First-principles data

HSE06 gives Mg<sub>6</sub>SeS<sub>5</sub> in #12 a lattice thermal conductivity along a at 300 K by the Boltzmann equation in HSE06 of 6.02 W/(m K), a lattice thermal conductivity along b at 300 K by the Boltzmann equation in HSE06 of 5.67 W/(m K), a lattice thermal conductivity along c at 300 K by the Boltzmann equation in HSE06 of 6.07 W/(m K), a free path beyond which half of the heat is carried at 300 K by the Boltzmann equation in HSE06 of 38.1 nm, a mean lattice thermal conductivity with one isotope of each element at 300 K by the Boltzmann equation in HSE06 of 5.92 W/(m K) and a share of the heat-carrying phonons' scattering that is by four-phonon collisions at 300 K by the Boltzmann equation in HSE06 of 10.4 %.

phonons at Γ and the response to a field (r²SCAN) predicts that Y<sub>3</sub>AgCuAuTe<sub>6</sub> in #156 has a static permittivity, as AMSET was given it of 16.5 and a polar phonon's effective energy of 20 meV.

r²SCAN+rVV10 gives the (01-16) face of ordered Ga<sub>0.75</sub>Al<sub>0.25</sub>As in #156 a surface energy of 0.96 J/m².

r2SCAN predicts that scandium monocarbide in #189 has a density of 3.81 g/cm³, an energy above competing phases of 11 meV/atom, a cohesive energy of 6.41 eV/atom and a states at Fermi level of 0.24 per eV per atom. Measurements on ScC (hexagonal) find a density of 3.577 g/cm³ (X-ray).

r²SCAN+U gives Mg3VO4 in Cmmm a bulk modulus of 172 GPa.

r2SCAN gives Sr<sub>3</sub>Zn<sub>3</sub>Sb<sub>4</sub> in #220 a density of 5.87 g/cm³, an energy above competing phases of 66 meV/atom and a cohesive energy of 2.74 eV/atom.

Boltzmann equation in r²SCAN gives Na<sub>2</sub>LiTaNb<sub>2</sub>O<sub>6</sub> in #160 (temperature: 300) a mean lattice thermal conductivity at 300 K by the Boltzmann equation in r2SCAN of 19.31 W/(m K), a lattice thermal conductivity in r2SCAN at 300 K in the worst direction of 2.24 W/(m K), a ratio of the lattice thermal conductivity in r2SCAN at 300 K in the best direction to that in the worst of 12.4, a mean width of the phonons, as a share of their frequency, in r2SCAN at 300 K of 1.6 % and a share of the lattice thermal conductivity that is tunnelling between modes at 300 K by the Boltzmann equation in r2SCAN of 1.50 %.

r²SCAN+rVV10 gives Na<sub>2</sub>SnGeI<sub>3</sub>Br<sub>3</sub> in #146 a magnetic moment of 0.00 μB per atom.

r2SCAN gives AgCuZn<sub>2</sub>Au<sub>2</sub>Si<sub>2</sub>Te<sub>8</sub> in #3 a lattice thermal conductivity along c at 300 K by the Boltzmann equation in r2SCAN of 0.37 W/(m K).

PBEsol, with HSE06's band energies gives ordered Ge<sub>0.5</sub>Si<sub>0.5</sub>C in #26 (carriers: holes) a hole mobility from full matrix elements, along the best axis of 560 cm²/(V s), a weighted hole mobility, the mobility times the density-of-states mass to the power 3/2 of 260 cm²/(V s), a momentum relaxation time of holes of 140 fs, a size of the Seebeck coefficient with 10¹⁸ holes per cm³, by that model of 430 μV/K, an acoustic phonons' share of the holes' resistance, to the nearest 5% of 35 % and a holes' density-of-states mass on HSE06's bands of 0.91 mₑ.

r²SCAN+rVV10 gives KNbTe<sub>2</sub> in #11 a shear modulus of 26 GPa and a Young's modulus of 65 GPa.

r2SCAN predicts that NH<sub>4</sub>Na<sub>2</sub>Tl<sub>3</sub>Be<sub>2</sub>InAlF<sub>14</sub> in #1 has an electronic permittivity by r2SCAN of 2.71.